Crystal; Space group; Case; Theory; Remark; Result
orthorhombic Sn2HfSiO8; Immm; -; DFT-HSE06; -; atomic volume 11.1 Å3/atom
orthorhombic V2HfP; Cmcm; neutral missing vanadium atom (Va_V), 24-atom cell, μi = μi(pure element); DFT (LDA); doubtful: it includes the strain energy of another functional's geometry; energy of formation 3.08 eV